[vdW-DF-C09] TaTi2Nb3Pt2 (C2) (remark: doubtful: it includes the strain energy of another functional's geometry): energy of mixing from Ta3Nb3Pt2 and Ti3Nb3Pt2 in the R32 structure = -10.13 meV/atom
[vdW-DF-C09] Ta2TiNb3Pt2 (C2) (remark: doubtful: it includes the strain energy of another functional's geometry): energy of mixing from Ta3Nb3Pt2 and Ti3Nb3Pt2 in the R32 structure = -10.17 meV/atom